Calculated properties

With MACE-MPA-0 (machine-learned potential), we obtain for indium aluminum gallium arsenide (In6AlGaAs8) (Amm2, no. 38) (remark: without LO-TO splitting) a highest optical phonon frequency at Γ of 326 cm⁻¹.
Calculations on lutetium molybdenum tungsten nitride (Lu2MoWN6) (R3, no. 146) with optB88-vdW yield a calculated Eg (direct) of 1.545 eV.
With DFT (PBEsol), we obtain for Sn2SSeTe2 (P2, no. 3) a calculated Eg (direct) of 0.600 eV.
Calculations on the V-Pd compound VPd2 (Immm, no. 71) (+2% biaxial strain in (010), no Poisson relaxation) with r2SCAN+SOC yield an electronic density of states near the Fermi level (within about 0.2 eV) of 0.863 states/eV per atom and an average Fermi velocity of 3.837 10⁵ m/s.
Calculations on RbZnCO3F (P-6m2, no. 187) with SevenNet-0 (machine-learned potential) yield a lowest optical phonon frequency at Γ (imaginary shown as negative) of -309.0 cm⁻¹.
With DFT (PBEsol), we obtain for KCO2H (Cmcm, no. 63) a Debye temperature derived from elastic moduli of 310.2 K.
Calculations on scandium platinum arsenide (Sc2Pt8As) (P4/mmm, no. 123) with DFT (PBEsol) yield an electronic density of states near the Fermi level (within about 0.4 eV) of 0.396 states/eV per atom.
With hybrid DFT (HSE06), we obtain for the Sr-Hg-Sn compound SrHg2Sn2 (P21/m, no. 11) an electronic density of states near the Fermi level (within about 0.2 eV) of 0.214 states/eV per atom.
With hybrid DFT (HSE06), we obtain for InScBrI3 (P1, no. 1) (at the lattice parameters of AuScBrI3) a calculated bandgap of 1.80 eV.
With PBE0-1/3, we obtain for Cd3Zn2Se4Te (Imm2, no. 44) a volume of 27.3 Å3/atom.
Calculations on Li2MnSiSe4 (I-42m, no. 121) (ε_biax = +1.5% in the (001) plane) with r2SCANh yield a highest spin moment of any atom of 4.502 μB.
With DFT (PBEsol), we obtain for the Ir-Pt-Cu compound IrPt2Cu3 (Pmmm, no. 47) (at the lattice parameters of CoPt2Cu3) a Debye temperature derived from elastic moduli of 324.2 K.